Computed values

## NdMn4Si2 in Cmmm, (010) surface
DFT (r2SCAN) results
surface energy: 1.6 J/m²

## lautite (CuAsS), (011) surface plane
DFT (r2SCAN) results
surface energy: 0.5 J/m²

## inverse spinel NiFe$_2$O$_4$(110) surface in Imma
r2SCAN+U+rVV10 results
surface energy: 1.8 J/m²

## Y$_{18}$Cu$_6$TiSi$_5$S$_{42}$(01$\bar{1}$2) surface in R3
DFT (r2SCAN) results
remark: perhaps lowered by a distortion
surface energy: 0.7 J/m²